Calculated properties

## ordered Mg₀.₅Zn₀.₅SiN₂ (space group Pc, No. 7)
PET-OMAD-S (machine-learned potential) results
energy of mixing from MgSiN2 and ZnSiN2 in the Pna21 structure: -3.918 meV/atom

## ordered Mg₀.₂₅Zn₀.₇₅SiN₂ (space group P1, No. 1)
r2SCAN results
remark: doubtful: it includes the strain energy of another functional's geometry
energy of mixing from MgSiN2 and ZnSiN2 in the Pna21 structure: -1.059 meV/atom